First-principles data

PBE+D3(BJ) predicts that a (111) slab of bcc Au (4.8 Å thick) (remark: doubtful) has a near-Fermi-level density of states (DOS, window half-width ≈ 0.2 eV) of 0.218 states/eV per atom. DFT (PBE) gives MnZn (space group Pm-3m, cubic) a near-Fermi-level density of states (DOS, window half-width ≈ 0.2 eV) of 0.493 states/eV per atom, an avg. Fermi velocity v_F of 2.881 10⁵ m/s, a spin polarisation near the Fermi level of -52.74 % and a maximum local spin moment of 2.773 Bohr magnetons. Experiment gives Mn0.50Zn0.50 (alloy, β1, CsCl type, Pm-3m) an ordered moment of 3.4 μB (for Mn, canted, total Mn moment, neutron diffraction). PBE+D3(BJ) predicts that a 2D slab of ZrTaSnS6 (space group Cm, monoclinic) (thickness 1 layer) has a near-Fermi-level density of states (DOS, window half-width ≈ 0.2 eV) of 0.243 states/eV per atom. r2SCAN meta-GGA predicts that a (001) thin film of WSi2 (roughly 8 angstroms thick) has a near-Fermi-level density of states (DOS, window half-width ≈ 0.2 eV) of 0.486 states/eV per atom. RPBE predicts that a (100) thin film of InSb (roughly 12 Å in thickness, outermost Sb sites occupied by As) has a near-Fermi-level density of states (DOS, window half-width ≈ 0.2 eV) of 0.437 states/eV per atom. DFT (PBEsol) gives HfWFe2 (space group P4/mmm, tetragonal) a near-Fermi-level density of states (DOS, window half-width ≈ 0.2 eV) of 0.792 states/eV per atom, an avg. Fermi velocity v_F of 3.179 10⁵ m/s, a spin polarisation near the Fermi level of 62.72 % and a maximum local spin moment of 1.123 Bohr magnetons. r²SCAN+SOC gives the (010) surface of ScZrGa2Ge2 (space group Amm2) (3.9 Å film) (remark: doubtful) a near-Fermi-level density of states (DOS, window half-width ≈ 0.2 eV) of 0.520 states/eV per atom. DFT (PBE) predicts that the (100) surface of Cu2Sb-type MnAlGe (space group P4/nmm) (7.7 Å film) has a near-Fermi-level density of states (DOS, window half-width ≈ 0.2 eV) of 0.639 states/eV per atom, a spin polarisation near the Fermi level of -11.74 % and a maximum local spin moment of 2.655 Bohr magnetons. DFT (PBE) predicts that a (110) slab of PbGe (space group F-43m, cubic) (9.1 Å thick) (remark: doubtful) has a near-Fermi-level density of states (DOS, window half-width ≈ 0.2 eV) of 0.190 states/eV per atom. r2SCAN meta-GGA gives a (100) slab of VCoB2 (space group I-4m2, tetragonal) (7.4 Å thick) a near-Fermi-level density of states (DOS, window half-width ≈ 0.2 eV) of 0.619 states/eV per atom. PW91 gives the (110) surface of IrNiSi2 (space group Pmc21) (8.7 Å film) a near-Fermi-level density of states (DOS, window half-width ≈ 0.2 eV) of 0.423 states/eV per atom. rev-vdW-DF2 predicts that a (110) slab of HfTiN2 (space group P4/mmm, tetragonal) (6.6 Å thick) has a near-Fermi-level density of states (DOS, window half-width ≈ 0.2 eV) of 0.435 states/eV per atom. DFT (PBEsol) predicts that a (110) thin film of In (roughly 10 angstroms thick) has a near-Fermi-level density of states (DOS, window half-width ≈ 0.2 eV) of 0.467 states/eV per atom. optB88-vdW gives a (10-10) slab of PtSb2 (space group P-3m1, trigonal) (6.9 Å thick) a near-Fermi-level density of states (DOS, window half-width ≈ 0.2 eV) of 0.673 states/eV per atom. r²SCAN+rVV10 gives a 2D slab of ZrMo3Se3Te5 (space group Pm, monoclinic) (thickness 1 layer) a near-Fermi-level density of states (DOS, window half-width ≈ 0.2 eV) of 0.454 states/eV per atom. DFT-LDA gives IrPtGeSi (space group P2_1/m, monoclinic) a near-Fermi-level density of states (DOS, window half-width ≈ 0.2 eV) of 0.157 states/eV per atom. DFT (PBEsol) predicts that a (10-10) slab of hcp Cd (15.2 Å thick) (remark: doubtful) has a near-Fermi-level density of states (DOS, window half-width ≈ 0.2 eV) of 0.342 states/eV per atom. DFT (PBEsol) gives a (11-20) slab of FeCo2 (space group P-6m2, hexagonal) (4.9 Å thick) a near-Fermi-level density of states (DOS, window half-width ≈ 0.2 eV) of 1.043 states/eV per atom, a spin polarisation near the Fermi level of -70.02 % and a maximum local spin moment of 2.842 Bohr magnetons. r2SCAN meta-GGA predicts that Mn2P (space group P-62m, hexagonal) has a near-Fermi-level density of states (DOS, window half-width ≈ 0.2 eV) of 0.633 states/eV per atom, a spin polarisation near the Fermi level of -62.41 % and a maximum local spin moment of 2.962 Bohr magnetons. Experimentally, it has an ordered moment of 1.68 μB (hexagonal, for Mn, 4.2 K, Mn II site). DFT (PBEsol) gives a (010) slab of TiRe (space group Cmmm, orthorhombic) (18.2 Å thick) a near-Fermi-level density of states (DOS, window half-width ≈ 0.2 eV) of 1.148 states/eV per atom. DFT-LDA gives a 2D slab of Mo2ReS5Se (space group Cm, monoclinic) (thickness 1 layer) a near-Fermi-level density of states (DOS, window half-width ≈ 0.2 eV) of 0.622 states/eV per atom. DFT (PBEsol) predicts that a (0001) slab of Pd3Zn (space group P6_3/mmc, hexagonal) (6.8 Å thick) has a near-Fermi-level density of states (DOS, window half-width ≈ 0.2 eV) of 1.171 states/eV per atom. DFT (PBE) gives a (100) slab of Ni2GaBi (space group Pmn2_1, orthorhombic) (4.0 Å thick) (remark: doubtful) a near-Fermi-level density of states (DOS, window half-width ≈ 0.2 eV) of 0.705 states/eV per atom. r2SCAN meta-GGA gives a (010) slab of HfPtSi2 (space group Pmc2_1, orthorhombic) (6.8 Å thick) a near-Fermi-level density of states (DOS, window half-width ≈ 0.2 eV) of 0.640 states/eV per atom. DFT (PBEsol) gives a (010) slab of Pt4GeSi (space group C2/m, monoclinic) (6.0 Å thick) a near-Fermi-level density of states (DOS, window half-width ≈ 0.2 eV) of 0.333 states/eV per atom. DFT-LDA gives a (100) slab of rutile-type RhO2 (11.2 Å thick) a near-Fermi-level density of states (DOS, window half-width ≈ 0.2 eV) of 0.831 states/eV per atom. MS2 gives the (11-20) surface of TiTaSi2 (space group P-6m2) (4.4 Å film) a near-Fermi-level density of states (DOS, window half-width ≈ 0.2 eV) of 0.812 states/eV per atom. DFT (PBEsol) gives a (11-20) slab of WMoN (space group R3m, rhombohedral) (7.2 Å thick) a near-Fermi-level density of states (DOS, window half-width ≈ 0.2 eV) of 0.802 states/eV per atom. DFT (PBEsol) predicts that a (11-20) slab of HfWVC3 (space group P3m1, trigonal) (6.3 Å thick) has a near-Fermi-level density of states (DOS, window half-width ≈ 0.2 eV) of 0.558 states/eV per atom. DFT (PBE) predicts that a (100) slab of TiAl3-type NbGa3 (7.5 Å thick) has a near-Fermi-level density of states (DOS, window half-width ≈ 0.2 eV) of 0.537 states/eV per atom. DFT (PBE) gives the (110) surface of rock-salt InP (space group Fm-3m) (9.8 Å film) a near-Fermi-level density of states (DOS, window half-width ≈ 0.2 eV) of 0.536 states/eV per atom. DFT-LDA predicts that a (111) thin film of LiAu3 (roughly 9 Å in thickness, outermost Au sites occupied by Pd) has a near-Fermi-level density of states (DOS, window half-width ≈ 0.2 eV) of 0.376 states/eV per atom.